First-principles data

- orthorhombic Cr1 O8 Sn2 Ta1 (Immm, #71): HSEsol calculated band gap 3.1 eV
- monoclinic C5H10N2O5 (C2/c, #15), at 1 gigapascals: DD-r2SCANH calculated band gap 8.8 eV
- cubic Cl8 Ge3 (F-43c, #219), at 6 gigapascals: M05 calculated band gap 5.8 eV
- MoReS4 (P-6m2): r2SCAN+rVV10 calculated band gap 0.0 eV
- trigonal Al2 Mg2 Te5 (P-3m1, #164): HSE06+D3(BJ) calculated band gap 1.5 eV
- hexagonal Cd1 Se1 (P6_3/mmc, #194): HSE (remark: doubtful) calculated band gap 1.0 eV; vs measured: Cd1 Se1 (phase not stated): band gap = 1.74 eV (bulk material)
- tetragonal C2 N2 Zn1 (I-42d, #122), at 12 gigapascals: sX-LDA calculated band gap 6.0 eV
- Y3Co7Pd2 (R-3m): HSE calculated band gap 0.0 eV
- rhombohedral Cd1 Ge1 O3 (R-3c, #167), at the lattice parameters of ZnGeO3: HSE calculated band gap 3.9 eV
- alpha-WO3 (P4/ncc, #130), [100] axis strained uniaxially by +3.6%: B3LYP calculated band gap 2.0 eV; vs measured: WO3 (P21/c): band gap = 2.6 eV (n-type)
- orthorhombic Nb2 Ni1 Ta3 (Cmmm, #65), at the lattice parameters of Ta3V2Ni: GGA-PBEsol calculated band gap 0.0 eV
- Sc2PdSb3 (P-4m2), -0.75% biaxial strain in the (001) plane: HSE calculated band gap 0.0 eV